DFT results

amorphous InGaZnO4, O atom (bonded to 2 In and 2 Zn; 2.78 Å from the defect) at interstitial H (charge -1; as H on metal; nearest metals In at 2.1 Å, In at 2.1 Å, Zn at 2.7 Å, Ga at 2.7 Å and In at 2.7 Å) | HSE06 on r2SCAN geometries (remark: such values missed their lab check; a learned potential made the glass; usually not the lowest form at this charge; the sign means little, as η is near 1) | electric quadrupole coupling constant C_Q of the O-17 nucleus 1.55 MHz